Compound; Symmetry; Method; Result
AcNRhSi; P4/nmm; DFT (r2SCAN); "mean Bader basin volume (Ac) 23.1 Å³; mean Bader basin volume (Rh) 19.4 Å³; mean Bader basin volume (Si) 9.6 Å³; mean Bader basin volume (N) 17.3 Å³"
Au3In; Pm-3m; DFT (r2SCAN); formation energy -0.12 eV per atom
B2IrW2; Immm; DFT (r2SCAN); "states at Fermi level with spin-orbit coupling 0.36 per eV per atom; cohesive energy with spin-orbit coupling 7.09 eV/atom"
Mg3N4SnSr; Cm; DFT (r2SCAN); electron effective mass 0.23 electron masses
Ca2OSb2Sr2; I4/mmm; r2SCAN+rVV10; "hole mass (in the ab plane) 0.27 m_e; hole mass (along c) 3.0 m_e"
O12Rb2TcU3; R-3m; r2SCAN shifted to the HSE06 gap; "refractive index at long wavelengths 2.08; electronic permittivity 4.34; refractive index at 589 nm 2.19; birefringence at long wavelengths 0.089; birefringence at 589 nm 0.114; onset of direct absorption at 1 per μm 2.70 eV"
C26H24Cl2CoN4O8; P-1; r2SCAN+rVV10 shifted to the HSE06 gap; "refractive index at long wavelengths 1.71; electronic permittivity 2.92; refractive index at 589 nm 1.74; birefringence at long wavelengths 0.221; birefringence at 589 nm 0.243; Abbe number 27"
F5IrRb; C2/c; DFT (r2SCAN); "nearest neighbours (Ir–F) 1.92 Å; nearest neighbours (Rb–F) 2.85 Å"